First-principles data

We ran optB86b-vdW on NbI2 [No. 119] and found that its E_form is -0.38 eV atom⁻¹. When Ta4FeRu2 [No. 139] is calculated with r²SCAN, the E_form is -0.14 eV atom⁻¹. We ran r²SCAN on KBaHfWO5N [No. 44] and found that its E_form is -2.70 eV atom⁻¹. When WO2F [P4/mmm] is calculated with r²SCAN, the E_form is -2.34 eV atom⁻¹. We ran r²SCAN on BaAg2GeS4 [I222] and found that its E_form is -0.94 eV atom⁻¹. When LiLu15Ti7WO40 [No. 1] is calculated with r²SCAN, the E_form is -3.51 eV atom⁻¹. We ran r²SCAN on Li2V6C11 [No. 69] and found that its E_form is -0.29 eV atom⁻¹. When Pb4Zr3TiO12 [No. 6] is calculated with r²SCAN, the E_form is -2.66 eV atom⁻¹.